crystal  space group  functional  remark  result
W2Ge3  I4/mmm  DFT (LDA)  -  electronic density of states near the Fermi level (within about 0.2 eV) 0.478 states/eV per atom
CdCo3O4  R-3m  WC  not the ground state  cell volume per atom 10.0 Å³ per atom